First-principles data

Mg8Ga2Al (space group Immm) by r2SCAN → minimum Mg–Ga interatomic distance 2.82 Å, minimum Mg–Al interatomic distance 2.95 Å, shortest Mg–Mg distance 2.99 Å
BaIr2In2 (space group I4/mmm) by r2SCAN → shear modulus of elasticity 31.4 GPa, elastic modulus 85.3 GPa, ν 0.36, ρ_calc 10.6 g/cm³, bulk modulus (K) 97.7 GPa, AU 0.70
Mg₄Ir₂Au (space group I4/mmm) by r2SCAN → Ir 5d electron count per atom (filled states) 8.7, DOS-weighted average of E − EF over occupied Ir 5d states -2.15 eV, Au 5d electron count per atom (filled states) 9.8, DOS-weighted average of E − EF over occupied Au 5d states -5.60 eV
V3O2F6 (space group P-1) by HSE06 → calculated smallest direct band-gap energy Eg,dir 2.21 eV